DFT results

crystal & space group & system & theory & remark & result \\
\hline
quartz (SiO2) & P3221 & Al_Si–As_Si center, charge +1, spin 1/2, about C1 symmetry, nucleus: Si with 4 O at 1.59 to 1.68 Å, 1.68 Å from the atom with the most spin & r²SCAN on HSE06 geometries & HSE06, which gave the structure, may spread the hole too far; the isotropic part lacks core polarization & isotropic ²⁹Si hyperfine coupling a 24.7 MHz; axial ²⁹Si hyperfine coupling b (A∥ = a + 2b) -0.46 MHz \\
gaseous HfCl2(NMe2) & - & name: dichloro(dimethylamido)hafnium & ωB97M-V//ωB97X-D3(BJ) & not checked against measurements & vertical ionization energy 6.99 eV; adiabatic ionization energy 6.80 eV; vertical electron affinity 0.76 eV; adiabatic electron affinity 0.85 eV; anion vertical detachment energy 1.00 eV \\
interstitial H near the interface of amorphous Al2O3 on amorphous InGa3Zn2O8 & - & 5.7 Å into the amorphous Al2O3 from interface 2, bonded to 1 O at charge +1, bonded to 2 Al at charge -1, Fermi level at the VBM of amorphous InGa3Zn2O8, against H2 molecules & r²SCAN & one site in one model; its depth differs with its charge; not checked against measurements & formation energy (charge -1) 3.72 eV \\
bare Ru(0001) & - & Cl atom (in ClIn; bonded to In) of reacted InCl3 (split into ClIn (on Ru) and 2 × Cl (on Ru)), coverage 0.99 per nm² & PBEsol ΔSCF on r²SCAN+rVV10 geometries & its lab check passed, but had no case like this; other products may be lower; a charge-transfer final state, so the main line may lie higher & core-level Cl 2p3/2 binding energy (from the Fermi level, calibrated to one measured line) 198.06 eV \\
CH3C(O)CHCCH* → CH2C(O)CHCCH* + H* on Al/Ir-terminated IrAl(110) & - & - & r²SCAN+rVV10//rev-vdW-DF2 & the same calculation in rev-vdW-DF2 missed its lab check & activation barrier from the adsorbed reactant 1.07 eV \\
gaseous Br2 & - & 10 Pa in 100 Pa of N2 & unimolecular rate theory on CCSD(T)//PBE0-D3(BJ) & the same calculation in ωB97M-V missed its lab check on main-group rates & log10 of an upper bound on the total one-step unimolecular decomposition rate in s⁻¹ (100 °C) -17.7; log10 of an upper bound on the total one-step unimolecular decomposition rate in s⁻¹ (200 °C) -12.6; log10 of an upper bound on the total one-step unimolecular decomposition rate in s⁻¹ (300 °C) -9.2; log10 of an upper bound on the total one-step unimolecular decomposition rate in s⁻¹ (400 °C) -6.9; temperature at which an upper bound on the total one-step unimolecular decomposition rate reaches 0.01 s⁻¹ 780 °C \\
reaction cyclo[CH(Si)CHCHCHCH]* → (Cp)* + Si* on Si-terminated IrSi(011) (axes b < a < c) & - & - & rev-vdW-DF2 & not checked against measurements & reaction energy (each species adsorbed separately) 0.07 eV \\
bare, unpassivated (110) RuAl & - & O atom (bonded to N) of intact adsorbed NO, coverage 1.00 per nm² & RPBE ΔSCF on r²SCAN+rVV10 geometries & not checked against measurements; at best metastable, as a reacted form is lower & core-level O 1s binding-energy shift (relative to O bonded to 2 H in gaseous H2O, after adding the adsorbate-free surface's work function) -3.08 eV \\
InGaZnO4 with an amorphous structure & - & O atom (bonded to 2 In and 1 Ga; 2.87 Å from the defect) at an O vacancy holding one H (charge +1; as H on metal; the missing O was bonded to 2 In and 1 Ga; nearest metals Ga at 1.9 Å, In at 2.1 Å, In at 2.7 Å, In at 3.5 Å and In at 3.6 Å) & HSE06 on r²SCAN geometries & such values missed their lab check; a learned potential made the glass & quadrupole coupling C_Q of ¹⁷O 5.71 MHz \\
bare Cu(111) slab & - & dichlorobis(cyclopentadienyl)hafnium adsorbed on a full inhibitor layer of aniline (bound by aniline → C6H6N* + ½ H2; 5.4 per nm²), less one molecule per cell,, 1.48 nm² cell, gas at 10 Pa & transition-state theory on optB88-vdW//r²SCAN+rVV10 & not checked against measurements; with estimated vibrations & log10 of the equilibrium fractional coverage by the intact molecule, ignoring reactions (250 °C) -6.6 \\
normal Si-O bond near the amorphous SiO2/amorphous InGaZnO4 interface (model 2) & - & 0.8 Å into the amorphous SiO2 from interface 2, total charge 0, reaction: Si-O + H2O → Si-OH + H-O & HISS & one path at one site in one model; an end point may not be fully relaxed; the path dips below its end; not checked against measurements & reaction energy (final less initial state) 0.93 eV \\
gas-phase dissociative electron attachment e⁻ + ZnEt(NEtMe) → ZnEt⁻ + NEtMe & - & - & B2GP-PLYP-D3(BJ)//ωB97X-D3(BJ) & not checked against measurements & thermochemical threshold energy at 0 K 2.24 eV \\
breakdown of CCCHCHCC already adsorbed on molybdenum (321) into CHCHCC* and C2* & - & - & rev-vdW-DF2 & - & C-C distance in the transition state (breaking bond) 1.94 Å; magnitude of the transition state's imaginary frequency (rigid slab) 375 cm-1; net Bader charge on the adsorbate in the transition state -3.02 e; zero-point correction to the forward barrier -0.08 eV \\
the gas-phase ligand exchange PtF6 + AlH3 → PtHF5 + AlH2F & - & - & PBE0-D3(BJ)//ωB97X-D3(BJ) & not checked against measurements; a species has a lower, rearranged form; strong spin-orbit coupling is left out & reaction enthalpy at 298 K -281.9 kJ/mol \\
Rh_6 supported on CH3-passivated Si(111), every top-layer Si atom capped by a single CH3 & - & - & r²SCAN+rVV10 & this method missed its lab check; reactions weren't searched for, so a lower one may exist & energy of a form that breaks surface bonds, relative to the lowest intact form -0.39 eV \\
isolated neutral Pd–Os diatomic system & - & lowest electronic state found, spin-unrestricted & scalar-relativistic r²SCAN & - & expectation value of S² (0.4 Å apart) 6.01; expectation value of S² (0.45 Å apart) 2.23; expectation value of S² (0.5 Å apart) 2.02; expectation value of S² (0.6 Å apart) 6.01; expectation value of S² (0.7 Å apart) 2.66; expectation value of S² (0.8 Å apart) 2.06 \\